Computed values

Ce-Ag-Pb compound CeAgPb [P63mc, No. 186], (10-10)-oriented surface, 4.2 Å thick layer / DFT (PBEsol) / avg. NN distance r_NN 2.952 Å / separation of the film's two opposite outermost atomic planes 2.837 Å / minimum interatomic distance 2.825 Å